- Al on In's site with added F near the interface of amorphous HfO2 on amorphous In2O3, 6.7 Å into the amorphous In2O3 from interface 1: HISS (remark: one site in one model; shallow levels aren't counted; includes a wider rearrangement of the stack; a charge that is stable in HSE06 wasn't tried in r2SCAN) stable charge state at the VBM of amorphous In<sub>2</sub>O<sub>3</sub> 2 e, thermodynamically stable charge state for E<sub>F</sub> at the a-In<sub>2</sub>O<sub>3</sub> CBM -1 e